Computed values

- ordered Rb0.5Na0.5NbO3 (R3m): r2SCAN+rVV10 ΔH_f -2.7 eV per atom